Calculated properties

[r2SCAN] ordered Mg₀.₅Zn₀.₅As₂ in F222, orthorhombic: binding energy of a hydrogen-like acceptor = 20.5 meV, orbital radius of a hydrogen-like acceptor = 23.3 Å, static permittivity that screens a point charge = 14.9
[r2SCAN] YInS₂ in R-3m, rhombohedral: binding energy of a hydrogen-like acceptor = 4.1 meV, orbital radius of a hydrogen-like acceptor = 43.4 Å, binding energy of a hydrogen-like donor = 15.82 meV, orbital radius of a hydrogen-like donor = 11.3 Å, static permittivity that screens a point charge = 40.8